Calculated properties

According to GLLB-SC, monoclinic PbGeO2 in Cm has a me* of 0.51 m0. According to PET-OMat-S (machine-learned potential), cubic BaSrHfSnO6 in F-43m (+1.5% [110] uniaxial strain) has an atomic volume of 14 Å³/atom. According to DFT (PBE), Ta3Mg in Pm-3n has a calculated Eg of 0.0 eV. At the MACE-MPA-0 (machine-learned potential) level, monoclinic Y3Ga2Al3N8 in Pm shows an atomic volume of 14 Å³/atom. According to AM05, cubic Ca3BaS in Pm-3m has an electronic DOS in a window of about ±0.2 eV centered on the Fermi energy of 1.179 states/eV per atom. At the PET-OMat-S (machine-learned potential) level, monoclinic Au3Al2GaTe6 in Cm shows an E_form of -0.2 eV atom⁻¹. According to r2SCAN meta-GGA, L12 Ni3Si (in the unit cell of Ni3Ge) (remark: doubtful) has an electronic DOS in a window of about ±0.2 eV centered on the Fermi energy of 0.519 states/eV per atom. According to PBEsol+D3(BJ), bcc Pb has an electronic DOS in a window of about ±0.2 eV centered on the Fermi energy of 0.552 states/eV per atom and an average Fermi velocity of 14.08 10⁵ m/s.